{"formula": "aqueous Sc(OH)F(H2O)-OSc(OH)2(H2O) + H2O2 reaction (Sc–O cleaved, etchant O–O bond preserved, Sc2O3 cluster model)", "case": "3 additional explicit waters, etchant concentration 1 mol/L, via initial coordination of the entering group to the metal", "xc": "ωB97M-V/C-PCM//B3LYP-D4", "remark": "this method missed its lab check; in ωB97M-V/SMD it lies below a neighboring minimum, so is no barrier from that side; includes the metal's uptake of water; the metal may hold too few waters; forms with a further bridge, which can be much lower, were left out", "ΔG of TS2 vs. separated reactants (H transfer, 25 °C) [kJ mol⁻¹]": -119.1}
{"formula": "the aqueous cleavage of the Si-O bond of Si(OH)3-OSi(OSiH3)3 (a cluster model of SiO2) by HF2⁻", "case": "3 further explicit waters, etchant at 1 mol/L, associative path", "xc": "LC-ωPBE-D3(BJ)/SMD//B3LYP-D4", "remark": "this method missed its lab check; in ωB97M-V/SMD it lies below a neighboring minimum, so is no barrier from that side", "ΔG of TS2 vs. separated reactants (H transfer, 25 °C) [kJ mol⁻¹]": 31.7}
{"formula": "aqueous-phase Si–O bond scission in the SiO2 cluster model Si(OSiH3)(OH)F-OSiH3 by HF in the presence of HCl", "case": "with 3 extra water molecules treated explicitly, 1 mol L⁻¹ preassembled etchant, via an associative pathway", "xc": "r2SCAN-D4/SMD//B3LYP-D4", "remark": "this method missed its lab check; in ωB97M-V/SMD it lies below a neighboring minimum, so is no barrier from that side", "ΔG of TS2 vs. separated reactants (H transfer, 25 °C) [kJ mol⁻¹]": 34.8}
{"formula": "InCl2(H2O)-SbH2 + Br2 reaction in water (In–Sb bond oxidation, cluster model of InSb)", "case": "microsolvated by 3 additional H2O, c(etchant) = 1 mol/L, oxidation in multiple steps", "xc": "ωB97M-V/C-PCM//B3LYP-D4", "remark": "this method missed its lab check; the vibrations don't confirm a saddle; includes the metal's uptake of water; the metal may hold too few waters", "G_rel(TS2) at 25 °C (In–Sb bond rupture, isolated reactants = 0) [kJ mol⁻¹]": -146.7}